First-principles data

Formula, Space group, Functional, K0 [GPa]
BeCs2I4, P21/m, r²SCAN+rVV10, 11
Cr4C3N, P-6m2, PBEsol, 380
Zr4GaP2Te4, Pmma, r2SCAN, 45
CdBe2Ge5As2Te2, P-4m2, r2SCAN, 64
CuCa2AsTe, P63/mmc, r²SCAN+rVV10, 58
AuPt5Ti5LuGe6, Cm, r2SCAN, 152
CrAlZnS4, P3m1, r2SCAN, 54
BaThSbS, R3m, r²SCAN+rVV10, 61
Th4Ge3Bi, I4/mmm, r²SCAN+rVV10, 90
CuTa3Ge2C, Fd-3m, r2SCAN, 203
ordered InTe0.5Se2.5, R3m, r²SCAN+rVV10, 32
Nb4Zr5In5N6, P3m1, r2SCAN, 159
Ga3Ni2Co2, R3, r2SCAN, 177
Ru4Ta4HfMg5Na2, P4mm, PBEsol, 63
Pa2Ra2O7, Cmcm, r2SCAN, 96
Sc4CsSiTe4, R-3m, r²SCAN+rVV10, 52